## substrate-free ultrathin film of anatase-type TiO₂ (parent space group I41/amd, (101) orientation, 6 cation layers), 2×1 cell, bare, 1 La_Ti + 1 H_i per 39 Å² cell, dopants in the second cation layer
r²SCAN+rVV10 results
remark: not checked against measurements
mean change on doping in the bond vectors of cation layer 1 (counted from the face near the dopants): 0.18 Å
mean change on doping in the bond vectors of cation layer 2 (counted from the face near the dopants): 0.45 Å
mean change on doping in the bond vectors of cation layer 3 (counted from the face near the dopants): 0.12 Å
mean change on doping in the bond vectors of cation layer 4 (counted from the face near the dopants): 0.05 Å
mean change on doping in the bond vectors of cation layer 5 (counted from the face near the dopants): 0.02 Å
mean change on doping in the bond vectors of cation layer 6 (counted from the face near the dopants): 0.01 Å

## substrate-free ultrathin film of anatase-type TiO₂ (parent space group I41/amd, (101) orientation, 6 cation layers), 2×1 cell, bare, 1 Al on Ti sites and 1 F on O sites per 39 Å² cell, dopants in the outermost cation layer
r²SCAN+rVV10 results
remark: not checked against measurements
mean change on doping in the bond vectors of cation layer 1 (counted from the face near the dopants): 0.12 Å
mean change on doping in the bond vectors of cation layer 2 (counted from the face near the dopants): 0.06 Å
mean change on doping in the bond vectors of cation layer 3 (counted from the face near the dopants): 0.02 Å
mean change on doping in the bond vectors of cation layer 4 (counted from the face near the dopants): 0.01 Å
mean change on doping in the bond vectors of cation layer 5 (counted from the face near the dopants): 0.01 Å
mean change on doping in the bond vectors of cation layer 6 (counted from the face near the dopants): 0.00 Å